DFT results

IrNiAg2Al6 (Amm2) by DFT (r2SCAN) -> mass per unit volume 7.116 g cm⁻³, average nearest-neighbor distance ⟨d_NN⟩ 2.594 angstrom, length of lattice vector a 4.555 angstrom, b lattice parameter 4.572 angstrom, lattice constant c 14.09 angstrom, average of the 14 shortest interatomic distances from the Ir site 2.858 angstrom